Computed values

Q: What does GGA-PBEsol give for Sr2Zn6Ga3 (P-62m)?
A: The density of states within about 0.4 eV of the Fermi energy is 0.407 states/eV per atom.

Q: What does GGA-PBEsol give for a Cd dopant on a Ga site in L21 NbCo₂Ga (1 of 8 replaced)?
A: The density of states within about 0.4 eV of the Fermi energy is 0.521 states/eV per atom, the spin polarization ratio near the Fermi energy is 21.61 %, the total spin moment ms of the cell is 14.98 Bohr magnetons and the maximum site-projected spin moment is 0.967 Bohr magnetons.

Task: estimate the HSEsol result for a 2D slab of hafnium(IV) sulfide (R-3m, No. 166) (2-layer).
Answer: conduction band minimum below the vacuum level 5.1 eV

Q: What does HSE06 hybrid DFT give for a Zn dopant on a Mg site in Mg₂Sc₆CO (Fm-3m, No. 225) (1 of 6 replaced)?
A: The ΔE_sub is -0.7 eV.

Task: estimate the GGA-PBEsol result for a neutral missing Ag atom (site 6 of 8) in Ag₈CuIn₃ (P3m1, No. 156) (supercell size: 48 atoms).
Answer: density of states within about 0.4 eV of the Fermi energy 0.303 states/eV per atom

Task: estimate the r2SCAN meta-GGA result for YTiPt₆ (P4/mmm, No. 123).
Answer: unit-cell edge length a 4.017 Å and cell length c 8.004 Å

Q: What does r2SCAN meta-GGA give for the Ba₂LaRh(101) surface (P4/nmm, No. 129) (film thickness 8.0 Å)?
A: The mean distance to the closest neighbouring atom is 3.106 Å, the extent of the slab's atomic coordinates along the surface normal is 7.022 Å and the closest atom–atom distance is 2.566 Å.

Task: estimate the DFT-LDA result for BaO₃ (Aea2, No. 41).
Answer: calculated VBM–CBM gap 2.1 eV

Task: estimate the WC result for HfZrIr₆B (F-43m, No. 216).
Answer: density of states within about 0.4 eV of the Fermi energy 0.379 states/eV per atom

Task: estimate the HSE06 hybrid DFT result for InGa₇P₂As₆ (Cmm2, No. 35).
Answer: calculated largest spacing between adjacent energy levels near the Fermi level 1.446 eV and calculated occupied-unoccupied gap 1.446 eV

Q: What does r2SCAN meta-GGA give for the SrGa₆(101) surface (P4/nbm, No. 125) (film thickness 7.2 Å) (remark: doubtful: the cells may differ in a second way, such as a distortion that only some of them made, so their differences needn't come from the stated change)?
A: The surface energy is 0.9 J m-2.

Task: estimate the MACE-MPA-0 (machine-learned potential) result for the (110) surface of VNi2Al (Fm-3m) (4.1 Å film).
Answer: surface energy 1.7 J m-2

Q: What does GGA-PBEsol give for a neutral Y-on-Mg antisite defect (site 2 of 3) in CaMg₅Y₄ (P4/mmm, No. 123) (supercell size: 40 atoms, reference: pure elements)?
A: The formation energy E_f is 0.8 eV.

Task: estimate the r2SCAN meta-GGA result for the (11-20) surface of V3PO7 (R3m) (8.0 Å film).
Answer: conduction band minimum below the vacuum level 4.2 eV

Task: estimate the PET-OMAD-S (machine-learned potential) result for a neutral missing Pt atom (site 1 of 3) in Mg₄YPt₅ (P4/mmm, No. 123) (supercell size: 40 atoms, reference: pure elements).
Answer: formation energy E_f 1.7 eV

Task: estimate the GGA-PBEsol result for a neutral Ta-on-W antisite (14-fold site) in HfTa5W6 (C2/m) (24-atom cell, from the pure elements).
Answer: formation energy E_f 0.2 eV

Task: estimate the HSE06 hybrid DFT result for the (110) surface of La8Ag2Al (C2/m) (9.8 Å film).
Answer: density of states within about 0.2 eV of the Fermi energy 0.996 states/eV per atom

Task: estimate the GGA-PBEsol result for a neutral Mo-on-Y antisite (site 1 of 2) in Y3MoC3 (Cmcm) (28-atom cell, from the pure elements).
Answer: formation energy E_f 1.1 eV

Task: estimate the PBEsol+D3 result for the (110) surface of Cs2GeBr6 (Fm-3m) (3.8 Å film).
Answer: calculated VBM–CBM gap 1.6 eV

Q: What does r2SCAN meta-GGA give for Hf₅Zr₂N₂ (C2/m, No. 12)?
A: The closest atom–atom distance is 2.220 Å.

Q: What does r2SCAN meta-GGA give for Cd₄MgSTe₂Se₂ (C2/m, No. 12) (remark: doubtful: the average over energy may be far from the value at the Fermi level itself, and can even change the other way)?
A: The density of states within about 0.4 eV of the Fermi energy is 0.214 states/eV per atom.

Task: estimate the r2SCAN meta-GGA result for the Mg₂TaN₃(110) surface (C2/c, No. 15) (film thickness 5.0 Å).
Answer: surface energy 1.6 J m-2

Task: estimate the DFT-LDA result for CdSnWO₆ (P4₂nm, No. 102).
Answer: orientationally averaged effective hole mass (harmonic average) 2.021 mₑ

Task: estimate the DFT-LDA result for a neutral Cu-on-Ni antisite in Ni2Cu13 (P-1) (30-atom cell).
Answer: density of states within about 0.4 eV of the Fermi energy 0.377 states/eV per atom

Task: estimate the GGA-PBEsol result for a neutral missing Co atom in cobalt indate (Fd-3m, No. 227) (supercell size: 28 atoms).
Answer: density of states within about 0.4 eV of the Fermi energy 0.284 states/eV per atom, spin polarization ratio near the Fermi energy -98.25 %, total spin moment ms of the cell 11 Bohr magnetons and maximum site-projected spin moment 2.757 Bohr magnetons

Task: estimate the mBEEF result for Zr substituting for Y (18-fold site) in Y2Pd5Cu5 (Pmmm) (1 in 4) (remark: doubtful: it includes the strain energy of another functional's geometry).
Answer: ΔE_sub 1.4 eV

Task: estimate the r2SCAN+rVV10 result for the Ni₆In₂C(111) surface (Fm-3m, No. 225) (film thickness 8.6 Å).
Answer: density of states within about 0.2 eV of the Fermi energy 0.530 states/eV per atom

Task: estimate the r2SCAN meta-GGA result for Zn3BiI3 (Pm).
Answer: enthalpy of formation -0.5 eV atom⁻¹

Q: What does EV93 give for the (110) surface of RhCo (I41/amd) (9.0 Å film)?
A: The density of states within about 0.2 eV of the Fermi energy is 1.335 states/eV per atom, the spin polarization ratio near the Fermi energy is -33.48 % and the maximum site-projected spin moment is 2.094 Bohr magnetons.

Q: What does TASK give for NbTeSeI₂ (C2/m, No. 12)?
A: The orientationally averaged effective hole mass (harmonic average) is 1.357 mₑ.

Task: estimate the DFT-LDA result for Sb substituting for Se (site 2 of 3) in Cd5Zn2Se3Te4 (R3m) (1 in 9) (remark: doubtful).
Answer: total spin moment ms of the cell 0.000 Bohr magnetons and maximum site-projected spin moment 0.000 Bohr magnetons

Q: What does r2SCAN meta-GGA give for TaTi₅Fe₂ (P-4m2, No. 115) (remark: doubtful: the cell and its end members may not have kept one structure)?
A: The mixing energy relative to Ta₃Fe and Ti₃Fe in the Pm-3n structure is -5.435 meV per atom.